crystal & symmetry & case & theory & remark & result \\
\hline
hydrolysis of the Si–N bond in the silicon nitride cluster model Si(NH$_{2}$)$_{3}$-NH$_{2}$ by water in aqueous solution & - & 4 additional explicit water molecules, pure water, associative pathway, not the lowest one found & ωB97M-V/SMD//B3LYP-D4 & this method missed its lab check; ωB97M-V's Si-N barriers are far below those from measured etch rates & Gibbs energy of activation at 25 °C taken as the largest increase from the reactants or any preceding minimum 78.4 kJ mol⁻¹ \\
Ir(111) slab with a p(2×2) array of O adatoms in threefold fcc positions (¼ monolayer) & - & N atom (bonded to H and 2 C, and to Ir of the surface) of intact adsorbed HNEtMe, coverage = 0.98/nm2 & PBEsol ΔSCF on r2SCAN+rVV10 geometries & not checked against measurements & core-level N 1s binding-energy shift (relative to N bonded to H and 2 C in gaseous HNEtMe, after adding the adsorbate-free surface's work function) 0.76 eV \\
rock salt ZnO with Se on 8.33% of the anion sites & - & relaxed lattice, Zn$_{48}$O$_{44}$Se$_{4}$ simulation cell & r2SCAN+rVV10 & - & volume/cation 21.35 Å3 \\
HfZrO4 & Pc & Sc on Hf's site next to Ti on Hf's site, polar orthorhombic phase, Hf and Zr in alternate (001) planes, charge 0, spin 1/2, about C1 symmetry & DD-PBE0 on HSE06 geometries & a lower, rearranged state exists & integrated spin density summed over all Hf sites 0.00 electrons; integrated spin density summed over all O sites 1.05 electrons; integrated spin density summed over all Sc sites -0.01 electrons; integrated spin density summed over all Ti sites -0.03 electrons; integrated spin density summed over all Zr sites -0.01 electrons \\
Ti (titanium) & P6$_{3}$/mmc, No. 194 & freestanding [0001]-oriented nanowire, 0.44 nm in diameter,, periodic cell containing 4 atoms & PBEsol on rescaled r2SCAN geometries & this method missed its lab check on elements' work functions & work function Φ 3.61 eV \\
indium gallium oxide (amorphous, 1 In per 5 Ga) & - & O atom (bonded to 3 Ga; 3.60 Å from the defect) at interstitial H (charge -1; as a hydroxyl; nearest metals Ga at 2.5 Å, In at 2.7 Å, Ga at 2.7 Å, Ga at 2.9 Å and Ga at 2.9 Å) & DFT-r2SCAN & not checked against measurements; a learned potential made the glass; metals trap two of the electrons, and in HSE06 such forms are almost never as stable as charge +1; without the cell's charged background, about 0.2 eV higher per unit of positive charge; with the core hole its sign may differ & O 1s binding energy shift in the initial-state approximation, relative to the O mean in the pristine film 0.41 eV; O 1s binding energy shift in the initial-state approximation, relative to the same atom without the defect 0.00 eV \\
NiSi(010) slab with one Zn atom substituted at the Si site 5.0 Å below its Ni/Si-terminated surface & - & axis convention b < a < c & rev-vdW-DF2 & - & Δz of Zn from the topmost clean-surface atoms (positive outward) -4.95 angstrom; distance of Zn from the ideal lattice position 0.06 angstrom; d$_{min}$(Zn–Ni) 2.39 angstrom; d$_{min}$(Zn–Si) 2.66 angstrom; QTAIM charge of Zn 0.27 e; maximum host-atom displacement Δr$_{max}$ 0.15 angstrom \\
lone Ag adatom on biaxially stretched single-layer WSe$_{2}$ (3% tensile strain) & - & - & HSE06+D3(BJ)//r2SCAN+rVV10 & the same calculation in r2SCAN+rVV10 missed its lab check on metal adatoms & adsorption energy relative to the free atom (negative = bound) -0.761 eV \\
α-quartz silica & - & Na$_{i}$–B$_{Si}$ complex, charge -1, spin 1/2, about C1 symmetry, nucleus: O with 2 Si at 1.60 to 1.75 Å and 1 Na at 2.23 Å, 1.75 Å from the atom with the most spin & DFT-HSE06 & this charge is never the stable one & ¹⁷O HFC principal value A$_{ii}$ (lowest in magnitude) -148 MHz; intermediate-magnitude principal value of the ¹⁷O hyperfine tensor -150 MHz; ¹⁷O HFC principal value A$_{ii}$ (greatest in magnitude) -195 MHz; core contribution to the ¹⁷O Fermi contact term 9.49 MHz \\
amorphous In-Ga-Zn oxide (In:Ga:Zn = 2:3:1) & - & O atom (bonded to 3 In and 1 Zn; 2.74 Å from the defect) at an O vacancy holding one H (charge +1; as H on metal; the missing O was bonded to 1 In, 1 Ga and 2 Zn; nearest metals Zn at 1.9 Å, Zn at 2.0 Å, Ga at 2.1 Å, In at 2.4 Å and In at 3.3 Å) & LAK on r2SCAN geometries & such values missed their lab check; a learned potential made the glass & ¹⁷O QCC (C_Q) 1.43 MHz \\
gallium zinc oxide (amorphous, 1 Ga per 2 Zn) & - & Zn atom (bonded to 4 O; 3.08 Å from the defect) at interstitial H (charge -1; as H on metal; nearest metals Zn at 1.7 Å, Ga at 1.7 Å, Ga at 2.7 Å, Zn at 2.8 Å and Zn at 3.1 Å) & HSE06 on r2SCAN geometries & such values missed their lab check; a learned potential made the glass; usually not the lowest form at this charge & ⁶⁷Zn quadrupolar coupling constant C_Q 26.0 MHz \\
alpha-alumina & - & O$_{i}$–Ga$_{Al}$ complex, charge +1, spin 1/2, about C1 symmetry, nucleus: Al with 6 O at 1.80 to 2.03 Å, 2.77 Å from the atom with the most spin & DD-PBE0 on HSE06 geometries & the isotropic part lacks core polarization & isotropic hyperfine parameter a for ²⁷Al 1.10 MHz; ²⁷Al anisotropic hyperfine constant b (A∥ = a + 2b) 1.30 MHz \\
bixbyite yttrium oxide & - & Ge$_{Y}$–Al$_{Y}$ complex, charge -1, on the Y site with 6 O at 2.25 to 2.33 Å and the Y site with 6 O at 2.28 Å, atom: O with 1 Al at 1.80 Å and 2 Y at 2.28 to 2.40 Å, 1.8 Å from the defect & PBEsol ΔSCF on r2SCAN geometries & such values missed their lab check & O 1s core-level shift (CLS) referenced to the ideal bulk crystal -0.73 eV \\
clean (0001) surface of cobalt & - & surface Co atom (bonded to 9 Co, and to Cl and Ta of the adsorbate; 0.1 Å above the adsorbate-free surface's top heavy atom; one of 2 alike) beside intact adsorbed TaCl5, coverage = 1.19/nm2 & RPBE ΔSCF on r2SCAN+rVV10 geometries & its lab check passed, but had no case like this; about the mean of a spin-split line & Co 2p3/2 core-level shift with respect to the substrate line -0.13 eV \\
an O vacancy with added H near the interface of amorphous HfO2 on amorphous SiO2 & - & 0.8 Å into the amorphous SiO2 from interface 1 & DFT-HSE06 & one site in one model; a nearby site is lower; a lower state of another sort isn't counted; includes a wider rearrangement of the stack; an unsure charge correction; not checked against measurements & binding energy (positive if bound) relative to interstitial H 4.0 Å into the amorphous SiO$_{2}$, Fermi level at the CBM of amorphous HfO$_{2}$ 0.14 eV \\
clean (110)-oriented GaAs surface & - & Si atom (in Cl3Si; bonded to 3 Cl, and to Ga of the surface) of the adsorbed product of the step Si2Cl6 → SiCl3* + SiCl3* (SiCl3 = trichlorosilyl), coverage = 0.74/nm2 & PBEsol ΔSCF on r2SCAN+rVV10 geometries & its lab check passed, but had no case like this; the product may have lower forms & Si 2p3/2 core ionization energy (relative to the vacuum level of the surface with no adsorbate, calibrated using one experimental peak) 106.81 eV \\
reaction of WH$_{2}$(O)F$_{2}$ with H$_{2}$ to form WH$_{3}$(O)F and HF in the gas phase & - & - & ωB97M-V//ωB97X-D3(BJ) (ωB97X-V for some structures) & - & ratio of the Eckart tunneling-corrected to the uncorrected rate constant for the highest TS at 100 °C 1.5; ratio of the Eckart tunneling-corrected to the uncorrected rate constant for the highest TS at 200 °C 1.3; ratio of the Eckart tunneling-corrected to the uncorrected rate constant for the highest TS at 300 °C 1.2; ratio of the Eckart tunneling-corrected to the uncorrected rate constant for the highest TS at 400 °C 1.1 \\
CHCHCHCHC adsorbed on Al/Cu-terminated θ-CuAl2(101) & - & - & rev-vdW-DF2 & - & smallest bond length between C of the adsorbate and Al of the surface 1.97 angstrom; smallest bond length between C of the adsorbate and Cu of the surface 2.13 angstrom; maximum C-C bond length within the adsorbate 1.46 angstrom; longest C–H bond in the adsorbed species 1.11 angstrom \\
bare m-HfO$_{2}$(001) surface & - & surface Hf atom (bonded to 4 O and 2 H; 0.9 Å below the adsorbate-free surface's top heavy atom) beside reacted SiH3(NiPr2) (split into C6H16NSi (on Hf and O) and H (on Hf)), coverage = 0.95/nm2 & HSE06 ΔSCF on r2SCAN+rVV10 geometries & its lab check passed, but had no case like this; the surface is metastable, as it has a lower form; its calibration, in a metal, may not carry over; other products may be lower; less sure for a transition metal in a compound & Hf 4f7/2 core ionization energy (relative to the vacuum level of the surface with no adsorbate, calibrated using one experimental peak) 21.98 eV \\
Al$_{3}$Hf & I4/mmm, No. 139 & freestanding (101) thin film (t = 2.96 nm), D0₂₂ phase, N = 33 layers, Al-terminated both sides, cut at 0.90 Å above the next Al layer, 300 K, j ∥ [010] & RPBE on rescaled r2SCAN geometries & not checked against measurements; partly reconstructed from the ideal cut & width-normalized ballistic conductance at ΔE$_{F}$ = -0.2 eV 18.5 G₀/nm; width-normalized ballistic conductance at ΔE$_{F}$ = -0.1 eV 17.3 G₀/nm; width-normalized ballistic conductance at ΔE$_{F}$ = +0.1 eV 14.7 G₀/nm; width-normalized ballistic conductance at ΔE$_{F}$ = +0.2 eV 13.8 G₀/nm \\
TiSi (titanium monosilicide) & Pnma, No. 62 & rhenium diffusing by the vacancy mechanism, replacing titanium, paired with a titanium vacancy, with b < c < a & optB86b-vdW on r2SCAN geometries & not checked against measurements & E$_{b}$(solute–vacancy), with E$_{b}$ > 0 for attraction 0.43 eV \\
amorphous In-Ga oxide (In:Ga = 1:1) & - & Ga atom (bonded to 5 O; 3.93 Å from the defect) at an O vacancy holding two H (charge 0; as two H on metals; the missing O was bonded to 2 In and 1 Ga; nearest metals Ga at 1.7 Å, In at 2.2 Å, In at 2.2 Å, In at 3.6 Å and Ga at 3.7 Å) & LAK on r2SCAN geometries & such values missed their lab check; a learned potential made the glass & quadrupole interaction constant C_Q of the ⁷¹Ga nucleus 20.5 MHz \\
the second transition state in the aqueous cleavage of the Si-Ge bond of SiH(GeH3)(OH)-GeH3 (a cluster model of SiGe) by HF with H3O⁺ & - & 3 further explicit waters, etchant at 1 mol/L, its parts already together, associative path; at this point: Si-Ge breaks and 2 H transfers & B3LYP-D4/C-PCM & - & Si-Ge bond distance (bond to the leaving group) 3.034 angstrom; magnitude of the imaginary vibrational frequency 101 1/cm \\
solid Ti(C15H39N4Si3)(Me) (C15H39N4Si3 has SMILES C[Si](C)(C)[N-]CCN(CC[N-][Si](C)(C)C)CC[N-][Si](C)(C)C) & - & molecular crystal, space group Pbca, 8 formula units per primitive cell, hypothetical packing copied from the Zr analogue & r2SCAN+rVV10//rev-vdW-DF2 & the same calculation in rev-vdW-DF2 missed its lab check on differences between like compounds & E$_{sub}$ (no ZPE or thermal corrections) 121.9 kJ mol⁻¹; approximate solid-to-gas enthalpy change at 298 K (static energy change − 2RT) 116.9 kJ mol⁻¹ \\
amorphous In-Ga-Zn oxide (In:Ga:Zn = 5:1:3) & - & Zn atom (bonded to 4 O; 3.59 Å from the defect) at an O vacancy with one H 3.0 Å away (charge -1; as H on metal; the missing O was bonded to 1 Ga and 2 Zn; the metals nearest to the vacant site are Ga at 1.6 Å, Zn at 1.7 Å, Zn at 2.0 Å, Zn at 3.0 Å and Zn at 3.2 Å) & LAK on r2SCAN geometries & such values missed their lab check; a learned potential made the glass; it may ionize in a larger cell; metals trap two of the electrons, and in HSE06 such forms are almost never as stable as charge +1 & ⁶⁷Zn quadrupolar coupling constant C_Q -23.1 MHz \\
amorphous indium gallium zinc oxide with an atomic ratio of In:Ga:Zn = 3:2:1 & - & In atom (bonded to 4 O; to 5 O without the defect; 2.33 Å from the defect) at an O vacancy holding two H (charge +2; as one H on metal and a hydroxyl; the missing O was bonded to 1 In, 1 Ga and 1 Zn; nearest metals Zn at 1.9 Å, Ga at 1.9 Å, In at 2.3 Å, Ga at 3.3 Å and In at 3.7 Å) & DFT-r2SCAN & such values missed their lab check, which had only other elements; a learned potential made the glass & ¹¹⁵In quadrupole coupling C_Q (eQV_zz/h) -210 MHz; η$_{Q}$ 0.51 \\
lone W adatom on the Pb-alloyed Ta(110) surface, with Pb in 25% of top-layer sites & - & - & r2SCAN+rVV10 & the adatom is metastable, as it's lower once it enters or rearranges the surface; the added element's arrangement is assumed & place-exchange energy with a surface atom -0.249 eV \\
4H-silicon carbide & - & S$_{C}$–Mg$_{Si}$ complex, minimum-energy configuration at every charge state & DFT-r2SCAN & not checked against measurements & minimum principal component of the elastic dipole tensor for q = 0 (positive = expansive) 14.7 eV; second-largest principal component of the elastic dipole tensor for charge state 0 (positive if the defect expands the lattice) 25.9 eV; largest principal value of the elastic dipole tensor in charge state 0 (positive for lattice expansion) 25.9 eV \\
amorphous Ga-Zn oxide (Ga:Zn = 1:5) & - & O atom (bonded to 4 Zn; 3.08 Å from the defect) at an O vacancy holding one H (charge -1; as H on metal; the missing O was bonded to 1 Ga and 3 Zn; nearest metals Zn at 1.6 Å, Zn at 2.2 Å, Zn at 2.2 Å, Ga at 2.3 Å and Zn at 3.3 Å) & LAK on r2SCAN geometries & such values missed their lab check; a learned potential made the glass; it may ionize in a larger cell; metals trap two of the electrons, and in HSE06 such forms are almost never as stable as charge +1 & ¹⁷O QCC (C_Q) 2.22 MHz \\
(10$\bar{1}$0)-oriented LaCl$_{3}$ surface & - & reaction La* + 3 Cl* + 2 HCOOH(g) → La vacancy + LaCl(HCOO)2(g) + 2 HCl(g) at a top La atom (originally bonded to 8 Cl), surface area of 1.96 nm² per cell & RPBE//r2SCAN+rVV10 & r2SCAN+rVV10 missed its lab check on which materials etch & overall reaction energy per atom removed 2.08 eV \\
diamond-cubic Ge & Fd-3m & P on Ge's site next to P on Ge's site, net spin 1 μB at charge +1 and 0 μB at charge 0 & DD-r2SCAN & the pair isn't bound at some charges & mass-weighted lattice relaxation ΔQ between the +1 and 0 charge states 2.48 amu^½ Å; largest shift in atomic position between the relaxed +1 and 0 charge states 0.12 angstrom \\
Cl-segregated Ru(0001)/wz-AlN(000$\bar{1}$) coincidence interface, N-terminated & - & 0.76 nm² of interface per solute atom, surface cell ratio 4:3, relative rotation 30°, residual AlN strain 0.5% / 0.5% & DFT-r2SCAN & this method missed its lab check; an idealized interface, with no sites tried inside the AlN; includes a transfer of charge that parted faces wouldn't have & Rice-Wang strengthening energy per solute atom (positive = strengthening, negative = embrittling), solute remaining on the AlN surface -2.85 eV; W$_{sep}$(segregated) − W$_{sep}$(clean) per unit area, solute on the AlN fracture surface -0.60 J m-2 \\